cubic CrCo2Si [Fm-3m] (j: 0.35, double counting: fixed, bands: pbesol, kelvin: 600) was studied in PBEsol+DMFT at 600 K with J = 0.35 eV and a fixed double counting, paramagnetic, where its paramagnet's gap by DMFT equals 0.0 eV, its mass enhancement by DMFT equals 1.68, its electronic heat capacity coefficient γ by DMFT, per formula unit equals 39.9 mJ/(mol K²), its paramagnet's largest lasting local moment along one axis by DMFT equals 0.84 μB and its largest instantaneous local moment along one axis by DMFT equals 1.93 μB.

Measurements on Fe2B (I4/mcm) find a band gap of 0 eV (a metal, no gap). Within r2SCAN+DMFT at 600 K with a fixed double counting, paramagnetic, tetragonal iron hemiboride (double counting: fixed, bands: r2scan, kelvin: 600) is found to have a paramagnet's gap by DMFT of 0.0 eV, a paramagnet's largest lasting local moment along one axis by DMFT of 0.93 μB and a largest instantaneous local moment along one axis by DMFT of 1.96 μB.

rhombohedral Fe4MnNb2Zr [R3m] (double counting: fixed, bands: pbesol, kelvin: 600) was studied in PBEsol+DMFT at 600 K with a fixed double counting, paramagnetic, where its paramagnet's gap by DMFT equals 0.0 eV, its mass enhancement by DMFT equals 2.03, its electronic heat capacity coefficient γ by DMFT, per formula unit equals 66.2 mJ/(mol K²), its paramagnet's largest lasting local moment along one axis by DMFT equals 1.37 μB and its largest instantaneous local moment along one axis by DMFT equals 2.48 μB.

Within r2SCAN+DMFT at 600 K with a fixed double counting, paramagnetic, orthorhombic Rh5Cr3 [Amm2] (double counting: fixed, bands: r2scan, kelvin: 600) is found to have a paramagnet's gap by DMFT of 0.0 eV, a paramagnet's largest lasting local moment along one axis by DMFT of 1.00 μB and a largest instantaneous local moment along one axis by DMFT of 2.40 μB.

In the lab, Fe5Si3 (P63/mcm) shows a band gap of 0 eV (metallic, no gap). Within PBEsol+DMFT at 600 K with a fixed double counting, paramagnetic, tetragonal Fe5Si3 [P4/mmm] (double counting: fixed, bands: pbesol, kelvin: 600) is found to have a paramagnet's gap by DMFT of 0.0 eV, a mass enhancement by DMFT of 2.51, an electronic heat capacity coefficient γ by DMFT, per formula unit of 121.5 mJ/(mol K²), a paramagnet's largest lasting local moment along one axis by DMFT of 1.07 μB and a largest instantaneous local moment along one axis by DMFT of 1.96 μB.

Within PBEsol+DMFT at 600 K with a fixed double counting, paramagnetic, tetragonal Fe3Cu2S3 [I-4m2] (double counting: fixed, bands: pbesol, kelvin: 600) is found to have a paramagnet's gap by DMFT of 0.0 eV, a paramagnet's largest lasting local moment along one axis by DMFT of 2.78 μB and a largest instantaneous local moment along one axis by DMFT of 2.90 μB.

In the lab, Nb5Si3 (I4/mcm) shows a band gap of 0 eV (metallic, no gap). tetragonal pentaniobium trisilicide (Nb5Si3) [I4/mcm] was studied in PBEsol+DMFT at 600 K with a fixed double counting, paramagnetic, where its paramagnet's gap by DMFT equals 0.0 eV, its mass enhancement by DMFT equals 1.09, its electronic heat capacity coefficient γ by DMFT, per formula unit equals 8.2 mJ/(mol K²), its largest instantaneous local moment along one axis by DMFT equals 1.72 μB and its paramagnet's largest lasting local moment along one axis by DMFT equals 0.06 μB.

Within PBEsol+DMFT at 600 K with a fixed double counting, paramagnetic, rhombohedral Mo2W3Ta2 [R-3m] is found to have a paramagnet's gap by DMFT of 0.0 eV, a mass enhancement by DMFT of 1.02, an electronic heat capacity coefficient γ by DMFT, per formula unit of 7.6 mJ/(mol K²), a largest instantaneous local moment along one axis by DMFT of 1.71 μB and a paramagnet's largest lasting local moment along one axis by DMFT of 0.09 μB.

Within PBEsol+DMFT at 600 K with J = 0.4 eV and a fixed double counting, paramagnetic, tetragonal Pd14FeHf5 [P4/m] (j: 0.4, double counting: fixed, bands: pbesol, kelvin: 600) is found to have a paramagnet's gap by DMFT of 0.0 eV, a mass enhancement by DMFT of 1.76, an electronic heat capacity coefficient γ by DMFT, per formula unit of 53.0 mJ/(mol K²), a paramagnet's largest lasting local moment along one axis by DMFT of 0.98 μB and a largest instantaneous local moment along one axis by DMFT of 1.75 μB.

Within PBEsol+DMFT at 600 K, paramagnetic, tetragonal Ti4HfMnN5 [P4/nmm] (double counting: following, bands: pbesol, kelvin: 600) is found to have a paramagnet's gap by DMFT of 0.0 eV.

cubic PtCo7B [F-43m] (double counting: fixed, bands: pbesol, kelvin: 600) was studied in PBEsol+DMFT at 600 K with a fixed double counting, paramagnetic, where its paramagnet's gap by DMFT equals 0.0 eV, its mass enhancement by DMFT equals 2.25, its electronic heat capacity coefficient γ by DMFT, per formula unit equals 146.0 mJ/(mol K²), its paramagnet's largest lasting local moment along one axis by DMFT equals 1.32 μB and its largest instantaneous local moment along one axis by DMFT equals 1.81 μB.

Within r2SCAN+DMFT at 600 K with a fixed double counting, paramagnetic, orthorhombic MnLa2N4 [Pnma] (double counting: fixed, bands: r2scan, kelvin: 600) is found to have a paramagnet's gap by DMFT of 0.0 eV, a paramagnet's largest lasting local moment along one axis by DMFT of 0.59 μB and a largest instantaneous local moment along one axis by DMFT of 1.86 μB.

orthorhombic RuCr [Pmma] (double counting: fixed, bands: r2scan, kelvin: 600) was studied in r2SCAN+DMFT at 600 K with a fixed double counting, paramagnetic, where its paramagnet's gap by DMFT equals 0.0 eV, its mass enhancement by DMFT equals 1.30, its electronic heat capacity coefficient γ by DMFT, per formula unit equals 9.3 mJ/(mol K²), its paramagnet's largest lasting local moment along one axis by DMFT equals 0.50 μB and its largest instantaneous local moment along one axis by DMFT equals 2.07 μB.

Within r2SCAN+DMFT at 600 K with a fixed double counting, paramagnetic, cubic NiCo4 [P2_13] (double counting: fixed, bands: r2scan, kelvin: 600) is found to have a paramagnet's gap by DMFT of 0.0 eV, a paramagnet's largest lasting local moment along one axis by DMFT of 0.79 μB and a largest instantaneous local moment along one axis by DMFT of 1.60 μB.

monoclinic Rh3Fe2Si [C2/m] was studied in r2SCAN+DMFT at 600 K with a fixed double counting, paramagnetic, where its paramagnet's gap by DMFT equals 0.0 eV, its largest instantaneous local moment along one axis by DMFT equals 2.88 μB and its paramagnet's largest lasting local moment along one axis by DMFT equals 2.68 μB.

hexagonal GaCr2N [P6_3/mmc] (double counting: following, bands: pbesol, kelvin: 600) was studied in PBEsol+DMFT at 600 K, paramagnetic, where its paramagnet's gap by DMFT equals 0.0 eV, its lasting local moment by DMFT equals 2.09 μB and its instantaneous local moment by DMFT equals 2.76 μB.

Within PBEsol+DMFT at 600 K with a fixed double counting, paramagnetic, orthorhombic Ga2Cr6GeCN2 [Cmcm] (double counting: fixed, bands: pbesol, kelvin: 600) is found to have a paramagnet's gap by DMFT of 0.0 eV, a mass enhancement by DMFT of 3.33, an electronic heat capacity coefficient γ by DMFT, per formula unit of 118.5 mJ/(mol K²), a lasting local moment by DMFT of 1.88 μB and an instantaneous local moment by DMFT of 2.66 μB.

cubic MoCsN2 [Fd-3m] (double counting: fixed, bands: r2scan, kelvin: 600) was studied in r2SCAN+DMFT at 600 K with a fixed double counting, paramagnetic, where its paramagnet's gap by DMFT equals 0.0 eV, its mass enhancement by DMFT equals 1.10, its electronic heat capacity coefficient γ by DMFT, per formula unit equals 3.7 mJ/(mol K²), its paramagnet's largest lasting local moment along one axis by DMFT equals 0.12 μB and its largest instantaneous local moment along one axis by DMFT equals 1.66 μB.

Within r2SCAN+DMFT at 600 K, paramagnetic, tetragonal VNb2O3 [P4/mmm] (double counting: following, bands: r2scan, kelvin: 600) is found to have a paramagnet's gap by DMFT of 0.0 eV, a lasting local moment by DMFT of 1.61 μB and an instantaneous local moment by DMFT of 2.22 μB.

Within PBEsol+DMFT at 600 K with a fixed double counting, paramagnetic, orthorhombic Fe5GeSi4 [P2_12_12_1] (double counting: fixed, bands: pbesol, kelvin: 600) is found to have a paramagnet's gap by DMFT of 0.0 eV, a mass enhancement by DMFT of 1.65, an electronic heat capacity coefficient γ by DMFT, per formula unit of 39.9 mJ/(mol K²), a paramagnet's largest lasting local moment along one axis by DMFT of 0.48 μB and a largest instantaneous local moment along one axis by DMFT of 1.70 μB.

tetragonal FeVHfC [I4mm] (double counting: fixed, bands: pbesol, kelvin: 600) was studied in PBEsol+DMFT at 600 K with a fixed double counting, paramagnetic, where its paramagnet's gap by DMFT equals 0.0 eV, its mass enhancement by DMFT equals 1.87, its electronic heat capacity coefficient γ by DMFT, per formula unit equals 20.7 mJ/(mol K²), its paramagnet's largest lasting local moment along one axis by DMFT equals 0.77 μB and its largest instantaneous local moment along one axis by DMFT equals 1.89 μB.

Fe4Pd [I4/mmm] (double counting: fixed, bands: pbesol, kelvin: 600) was studied in PBEsol+DMFT at 600 K with a fixed double counting, paramagnetic, where its paramagnet's gap by DMFT equals 0.0 eV, its paramagnet's largest lasting local moment along one axis by DMFT equals 2.49 μB and its largest instantaneous local moment along one axis by DMFT equals 2.74 μB.

Within PBEsol+DMFT at 600 K with a fixed double counting, paramagnetic, cubic Ni2V3N [P4_132] (double counting: fixed, bands: pbesol, kelvin: 600) is found to have a paramagnet's gap by DMFT of 0.0 eV, a mass enhancement by DMFT of 1.36, an electronic heat capacity coefficient γ by DMFT, per formula unit of 20.5 mJ/(mol K²), a paramagnet's largest lasting local moment along one axis by DMFT of 0.24 μB and a largest instantaneous local moment along one axis by DMFT of 1.84 μB.

cubic Pd2TiMg3 [Fd-3m] (double counting: fixed, kelvin: 600) was studied in PBEsol+DMFT at 600 K with a fixed double counting, paramagnetic, where its paramagnet's gap by DMFT equals 0.0 eV, its mass enhancement by DMFT equals 1.20, its electronic heat capacity coefficient γ by DMFT, per formula unit equals 10.5 mJ/(mol K²), its paramagnet's largest lasting local moment along one axis by DMFT equals 0.31 μB and its largest instantaneous local moment along one axis by DMFT equals 1.73 μB.